Computed values

A neutral Sn antisite on the In site (next to 1 In, 6 Ni and 2 Sn) in Ni2InSn (space group Pmm2, #25) (24-atom host supercell, chemical potentials taken from the elemental phases) was studied in r²SCAN, where its defect formation energy equals 0.09 eV.